Computed values

hexagonal Hf5Ge3C (space group No. 193) / r2SCAN+rVV10 / magnetic moment: 0.00 μ_B/atom
orthorhombic CdTiO3 (cadmium titanate) (space group No. 62) / r2SCAN+U / magnetic moment: 0.00 μ_B/atom